| Compound | Space group | System | Functional | Change in volume [%] |
|---|---|---|---|---|
| Pb7S5Se2 | R-3m | at 4 GPa | r2SCAN | -6.057 |
| CsCdCoH6 | P312 | at 9 GPa | HSE06 | -17.46 |
| Sn2GeS6 | R-3 | at 3 GPa | r²SCAN+rVV10 | -7.304 |
| Ge7Si6C3 | R3m | at 12 GPa | r2SCAN | -9.685 |
| Cd5S3SeTe | R3m | at 2 GPa | r2SCAN | -2.591 |
| Ge7SiC8 | R3m | at 1 GPa | r²SCAN+rVV10 | -0.917 |
| Fe3Co3Pd2 | P4mm | at 3 GPa | PBEsol | -1.373 |
| AgAlTe2 (silver aluminum telluride) | I-42d | at 4.5 GPa | HSE06 | -7.806 |
| La3Ni2N6 | I4/mmm | at 6 GPa | r2SCAN | -3.357 |
| FeRu4In5 | P4/mmm | at 2.5 GPa | PBEsol | -1.436 |
| Pb3CdSe4 | I4/mmm | at 4 GPa | r2SCAN | -6.236 |
| TiMn2Se6 | P-3m1 | at 4 GPa | r²SCAN+rVV10 | -8.588 |